Crystal  Symmetry  Case  Functional  Remark  Result
KTl2Pa3S8  R3m  -  HSE  -  calculated band gap 0.30 eV
orthorhombic Cd2GeAs4 (001) with a tetragonal Sr2ZnN2 (110) overlayer  -  -  r2SCAN+rVV10 with HSE06 band edges  -  valence offset (film less substrate) -1.25 eV; conduction offset (film less substrate) -0.36 eV
Fe6Ge2N  P4/mmm  -  r2SCAN+SOC  -  orbital moments (spins along c, N) 0.006 μB
InBi3Te6  R3m, No. 160  -  HSE06+SOC  -  undoped conductivity over relaxation time (c, 300 K) 0.25 ×10¹⁸ per Ω m s; undoped conductivity over relaxation time (c, 600 K) 0.47 ×10¹⁸ per Ω m s; undoped conductivity over relaxation time (c, 900 K) 0.83 ×10¹⁸ per Ω m s
AuFeLa2C  P4/mmm, No. 123  -  r2SCAN+SOC  -  magnetic anisotropy constant 3.66 MJ/m³; magnetic anisotropy energy 2.5 meV per magnetic atom
Ba2ZnN2  I4/mmm  interstitial Ba, in the growth that favours it most  r2SCAN with HSE06 band edges  further charges may be stable  formation energy with Fermi level in mid gap 1.98 eV
Co8IrS8  Fm-3m  193Ir Mössbauer spectrum  r²SCAN  -  quadrupole splitting (Ir) 0.14 mm/s; field gradient Vzz (Ir) 0.90 ×10²¹ V/m²; field gradient's asymmetry (Ir) 0.00
alpha-Si3N4  P31c, No. 159  Re replacing Si, Wyckoff 6c, x = 0.08, y = 0.51, z = 0  r2SCAN with HSE06 band edges  -  emission width at 300 K (electron capture at charge +1) 0.58 eV
IrZnCl6  C2, No. 5  -  r2SCAN+rVV10  -  field gradient Vzz (Ir) 4.18 ×10²¹ V/m²; field gradient's asymmetry (Ir) 0.01
NbMn2Ba3O9  C2/m, No. 12  -  r2SCAN+U shifted to the HSE06 gap  -  direct absorption at 589 nm 27 per μm
alpha-SnS  Pnma, No. 62  In replacing Sn  HSE  -  transition level above valence band (+1/0) 0.16 eV; transition level below conduction band (+1/0) 1.02 eV; transition level above valence band (0/-1) 0.29 eV; transition level below conduction band (0/-1) 0.88 eV
Lu5Si3/AlGaN2 (0001) stack  -  -  r²SCAN  -  interface energy 0.11 J/m²
Zn3AuBa2Ge4  P-4m2, No. 115  -  r²SCAN  -  quadrupole coupling size (Au) 59.5 MHz; highest NQR line (Au) 29.8 MHz
La2(CN2)NCl  Cmmm  at 600 K  r²SCAN  -  median free path (heat carriers) 6.8 nm; median lifetime (heat carriers) 3.2 ps
AgAuZn  Imm2  197Au Mössbauer spectrum  r²SCAN  -  quadrupole splitting (Au) 0.70 mm/s; field gradient Vzz (Au) 6.58 ×10²¹ V/m²; field gradient's asymmetry (Au) 0.15
PbBaO3  Imma, No. 74  p-type carriers  HSE06+SOC  -  highest power factor over relaxation time (300 K) 28 ×10¹⁰ W/(m K² s); highest power factor over relaxation time (600 K) 57 ×10¹⁰ W/(m K² s); highest power factor over relaxation time (900 K) 75 ×10¹⁰ W/(m K² s)